gaseous trichloro(propyl)silane (Si(nPr)Cl3), C atom (bonded to 3 H and C), isolated molecule by r2SCAN ΔSCF on r2SCAN+rVV10 geometries => C 1s ionization potential (IP, relative to vacuum, aligned to one experimental line) 290.78 eV, carbon 1s core-electron binding energy shift (ΔCEBE) from C bonded to 4 H in gaseous CH4 -0.06 eV, initial-state contribution to the carbon 1s chemical shift from carbon with 4 bonded hydrogen neighbours in CH4 vapour 0.57 eV, C 1s final-state shift (screening part only) vs. C bonded to 4 H in CH4(g) -0.63 eV
SiO2(101) (α-cristobalite, 4.9 single silanols/nm²), reaction O-TaCl4* + H → O-TaCl3* + HCl (ligand's removal by a hydrogen atom; following O-H* + TaCl5 → O-TaCl4* + HCl; the grafted Ta is bonded to one O and one OH of the surface), 1.63 nm² cell by RPBE//r2SCAN+rVV10 (remark: not checked against measurements) => reaction energy with reactants and products at infinite separation -1.15 eV, energy change on going from infinitely separated reactants to surface-bound products, before any desorb -0.62 eV, energy of desorption of the volatile reaction product -0.53 eV
a-Al2O3 with an OH site density of 7.2 sites/nm², reaction [C6H6N]* + WF6 → F* + [C6H6N]WF5 at a full inhibitor layer of aniline (bound by aniline + OH* → C6H6N* + H2O; 4.5 per nm²), 1.11 nm² cell by r2SCAN+rVV10 (remark: not checked against measurements; from a constrained structure, not a true saddle; one patch of a glass that a learned potential made; the slab has a lower form; the top may be a constrained point on the way into the layer) => E_TS relative to the separated reactants 1.13 eV, ΔE‡ (from the adsorbed state) 1.44 eV
peroxide center from intrinsic hole trapping in amorphous In2O3 (q = +2), on atoms within a few Å of an O site at the top of the valence band, originally bonded to In at 2.06 Å, In at 2.12 Å, In at 2.35 Å by HSE06 (remark: a learned potential made the glass; not checked against measurements, and a related check on crystals missed; one site in one model) => (+2/0) thermodynamic transition level below the conduction band edge 0.74 eV, (+2/0) thermodynamic transition level above the valence band edge 1.24 eV
cluster of 4 Nb atoms on a 1L h-BN sheet, lowest form found, unreacted with the surface by PBEsol (remark: the same calculation in r2SCAN+rVV10 missed its lab check; the program warned about an electronic state) => E_b = (E_slab + n E_atom − E_cluster/slab)/n 4.58 eV
a-InGaZnO4 obtained at a quenching rate of 3 K ps⁻¹, H atom (neighbours Zn at 1.60 Å (which has 3 O), Ga at 1.97 Å (4 O), Zn at 2.24 Å (4 O); nearest O at 2.25 and 2.48 Å) at interstitial H (charge -1; as H on metal; nearest metals Zn at 1.6 Å, Ga at 2.0 Å, Zn at 2.2 Å, Zn at 2.8 Å and Ga at 2.9 Å) by LAK on r2SCAN geometries (remark: such values missed their lab check, which had only other elements; a learned potential made the glass; usually not the lowest form at this charge) => ²H quadrupole coupling constant C_Q 0.074 MHz, η_Q 0.17
•Si≡C3 center with F added close to the interface of SiO2 with (11-20)-oriented 4H-SiC, 0.8 Å into the 4H-SiC from interface 1 by HSE06 (remark: one site in one model; shallow levels aren't counted; a lower structure may be missing) => stable charge state at the VBM of 4H-SiC 2 e, defect charge state with the Fermi level at the conduction band edge of 4H-SiC 0.00 e
gallium arsenide, H interstitial defect complexed with a missing As atom (H_i–v_As), charge -1, spin 1/2, about C1 symmetry, nucleus: Ga with 3 As at 2.49 to 2.67 Å, 1 Ga at 2.73 Å and 1 H at 2.77 Å, 3.62 Å from the atom with the most spin by r2SCAN on HSE06 geometries (remark: this charge is never the stable one; rough, as it's sensitive to the k-mesh; the isotropic part lacks core polarization; in a test radical the isotropic part was over 25% off the all-electron value) => ⁶⁹Ga isotropic hyperfine coupling 323 MHz, ⁶⁹Ga anisotropic hyperfine parameter b (A∥ = a + 2b) 6.62 MHz
Si(100)-(2×1) with every dimer capped by one NH2 and one H, the NH2 groups aligned on one side of the row, C atom (in C5H8O2; bonded to O and 2 C, and to Si of the surface) of reacted acetylacetone (enol) (inserted into a surface Si-Si bond), coverage 0.85 per nm² by r2SCAN+rVV10 (remark: other products may be lower) => length of the C–O bond 1.44 angstrom, C-C bond length (min) 1.51 angstrom, maximum C–C bond length 1.53 angstrom, carbon–silicon bond distance to the surface 1.94 angstrom, vertical offset Δz from the highest non-H atom of the pre-adsorption surface 0.0 angstrom
Cu [Fm-3m], F trapped at a vacancy, F next to 12 Cu by r2SCAN (remark: it has a very soft mode at the vacancy, so its vibrations are rough) => imaginary vibrational energy ħω of F in the fixed host (lowest of three modes) 4 meV, F vibrational energy ħω (middle of three modes, frozen host lattice) 7 meV, energy of the highest of the three local vibrational modes of F in a frozen host lattice 16 meV
one adsorbed Pt atom on an Rh(100) substrate by RPBE (remark: the same calculation in r2SCAN+rVV10 missed its lab check on metal adatoms) => adatom binding energy relative to the free atom (negative = bound) -4.664 eV
interstitial F in a stack of amorphous SiO2 between Mo(110) electrodes with 1.8 more O per nm², 1.7 Å from the electrode's outer plane at interface 1, 8.9×10¹³ per cm² by r2SCAN (remark: one site in one model; includes a wider rearrangement of the stack; not checked against measurements) => formation energy at the metal gate Fermi level, chemical potential from F2 molecules -4.32 eV